Simulation summary

[PBE+D3(BJ)] ReMoS2Se2 (space group Pm), +2.4% (001) biaxial strain: lattice parameter a = 5.753 Å, b = 3.222 Å, lattice constant c = 12.38 Å, mass per unit volume = 7.296 g cm⁻³, average nearest-neighbor distance = 2.444 Å, min. Se–1NN distance = 2.492 Å
[DFT-PBE] Ti4PtPd3Si8 (space group Pm), +1.2% shear strain between [010] and [001]: density of states N(E) averaged over approximately EF ± 0.4 eV = 0.488 states/eV per atom, E_strain = 0.402 meV per atom, tangential stress = 0.715 GPa
[DFT-PBEsol] SnCdCu2O4 (space group C2/m), +2% (001) biaxial strain: V/N = 14 Å³ per atom
[DFT-PBE] Cu2GeO2 (space group C2/c): CBM effective mass = 0.48 m0
[DFT (LDA)] V3TaC4 (space group P-6m2), in the unit cell of TaNb3C4: density of states N(E) averaged over approximately EF ± 0.2 eV = 0.729 states/eV per atom
[DFT-PBE] HfAl2BaO6 (space group P4/mmm): CBM effective mass = 0.54 m0
[DFT-PBEsol] NbLiO3 (space group C2/m): computed lowest direct band-gap energy E_dir = 3.733 eV [measured: NbLiO3 (R3c): smallest direct gap = 4.0 eV (single crystal, 298 K, direct transition)]
[DFT-PBEsol] geikielite (MgTiO3) (space group R-3): C33 = 267.1 GPa, C44 = 80.28 GPa
[revPBE] PdCo (space group R-3m): density of states N(E) averaged over approximately EF ± 0.2 eV = 1.069 states/eV per atom, average Fermi velocity = 3.609 10⁵ m/s, spin polarization near EF = -74.21 %, highest spin magnetic moment among all atomic sites = 1.946 μB [measured: PdCo (phase not stated): ordered moment = 1.97 μB (for Co, neutron diffraction)]
[PET-MAD-S 1.6 (machine-learned potential)] SnCa2PCl3 (space group P4/mmm) (remark: without LO-TO splitting): highest optical phonon frequency at Γ = 262 cm⁻¹
[DFT (LDA)] Zr2SrBaO6 (space group Amm2), -1% (001) biaxial strain: V/N = 14 Å³ per atom
[PET-MAD-S 1.6 (machine-learned potential)] W2Mo (space group P-3m1), +1.5% biaxial strain in the (0001) plane: E_strain = 8.648 meV per atom, mean in-plane stress σ∥ (positive = tensile) = 5.804 GPa
[PBE+D3(BJ)] NbSeTe (space group P-6m2): V/N = 23 Å³ per atom
[PBE+D3(BJ)] ordered In0.75Ga0.25Se (space group P3m1), -0.5% (11-20) biaxial strain: E_strain = 0.271 meV per atom, mean in-plane stress σ∥ (positive = tensile) = -0.289 GPa
[DFT-PBE] ordered NiGe0.25Si0.75 (space group R3): lowest q = 0 optical phonon frequency ν_opt (minus sign if imaginary) = 102.9 cm⁻¹
[PBE+D3(BJ)] TaWS4 (space group P-6m2): bulk modulus B0 = 63 GPa